Computed values

We ran r2SCAN+rVV10 on the reaction Hf(THF)* + 4 Cl* → Hf vacancy + HfCl4(THF)(g) at a top Hf atom (originally bonded to 4 O and 3 Cl) on m-HfO2(-111) chlorinated to 9.2 Cl per nm² (lateral cell area of 1.31 nm²) (remark: not checked against measurements; includes the strain of a crowded layer; may include a rearrangement of the surface) and found that its E_des of the etch product is 1.93 eV.
When the reaction Al(NMe2)3* → Al(NMe2)3(g) at the added Al atom (originally bonded to 5 F) on α-AlF3(01-12) plus one AlF3 unit (lateral cell area of 1.92 nm²) is calculated with RPBE//r2SCAN+rVV10 (remark: not checked against measurements), the E_des of the etch product is 1.17 eV.
We ran RPBE//r2SCAN+rVV10 on the reaction AlI2* + F* → Al vacancy + AlFI2(g) at a top Al atom (originally bonded to 3 F and 3 O) on fluorinated α-Al2O3(0001) with 10.2×10¹⁴ F/cm² (restructured surface, 1.37 nm² supercell) (remark: not checked against measurements; a state may be metastable; the starting site has a lower form; the surface has many rebuilt forms, and lower ones may exist) and found that its E_des of the etch product is 2.39 eV.
When the reaction Zr(THF)2* + 4 F* → Zr vacancy + ZrF4(THF)2(g) at a top Zr atom (originally bonded to 6 F) on beta-ZrF4 (100) (lateral cell area of 1.54 nm²) is calculated with ωB97M-V//r2SCAN+rVV10 (remark: not checked against measurements), the E_des of the etch product is 4.27 eV.
When the reaction HfBr2* + 2 F* → HfF2Br2(g) at the added Hf atom (originally bonded to 6 F) on (100) surface of HfF4 with one extra HfF4 unit (lateral cell area of 1.52 nm²) is calculated with HSE06-D3(BJ)//r2SCAN+rVV10 (remark: not checked against measurements), the E_des of the etch product is 1.68 eV.
We ran r2SCAN+rVV10 on the reaction Ni(NH3)2* + 2 Cl* → NiCl2(NH3)2(g) at the added Ni atom (originally bonded to 4 Cl) on (10-14) surface of NiCl2 with one extra NiCl2 unit (lateral cell area of 1.44 nm²) (remark: not checked against measurements; another spin state is close in energy) and found that its E_des of the etch product is 2.06 eV.
We ran rev-vdW-DF2//r2SCAN+rVV10 on the reaction Cu(py)* + 2 Cl* → Cu vacancy + CuCl2(py)(g) (py = pyridine) at a top Cu atom (originally bonded to 4 Cl) on CuCl2(001) (1.67 nm² cell) (remark: not checked against measurements; a lower magnetic state may exist; a state may be metastable; its electronic state is in doubt) and found that its E_des of the etch product is 1.91 eV.
We ran rev-vdW-DF2//r2SCAN+rVV10 on the reaction ZrH2* + 2 F* → Zr vacancy + ZrH2F2(g) at a top Zr atom (originally bonded to 6 F) on beta-ZrF4 (100) (lateral cell area of 1.54 nm²) (remark: not checked against measurements) and found that its E_des of the etch product is 2.80 eV.
When the reaction La(N2H4)* + 3 F* → La vacancy + LaF3(N2H4)(g) at a top La atom (originally bonded to 9 F) on (0001) LaF3 (lateral cell area of 1.33 nm²) is calculated with ωB97M-V//r2SCAN+rVV10 (remark: not checked against measurements), the E_des of the etch product is 6.47 eV.
When the reaction ZrBr3* + F* → Zr vacancy + ZrFBr3(g) at a top Zr atom (originally bonded to already come out onto the surface, 6.4 Å from its site, and has 6 F) on F-covered monoclinic ZrO2(-111), 18.0 F atoms/nm² (restructured surface, 1.33 nm² supercell) is calculated with RPBE//r2SCAN+rVV10 (remark: not checked against measurements; a state may be metastable; the surface has many rebuilt forms, and lower ones may exist; the surface is metastable, as it has a lower form), the E_des of the etch product is 0.53 eV.
When the reaction Co(acac)* → Co(acac)(g) at the added Co atom (originally bonded to 3 Co) on Co(0001) with an adatom (lateral cell area of 1.31 nm²) is calculated with rev-vdW-DF2//r2SCAN+rVV10 (remark: not checked against measurements; a state may be metastable; its electronic state is in doubt), the E_des of the etch product is 3.42 eV.
We ran HSE06-D3(BJ)//r2SCAN+rVV10 on the reaction Mn(CH3)* + Cl* → Mn vacancy + MnCl(CH3)(g) at a top Mn atom (originally bonded to 5 Cl) on (10-14) MnCl2 (lateral cell area of 1.58 nm²) (remark: not checked against measurements) and found that its E_des of the etch product is 2.36 eV.
We ran RPBE//r2SCAN+rVV10 on the reaction Mg(CH3)2* → Mg vacancy + Mg(CH3)2(g) at a top Mg atom (originally bonded to 5 F) on MgF2(110) (1.58 nm² cell) (remark: not checked against measurements) and found that its E_des of the etch product is 1.08 eV.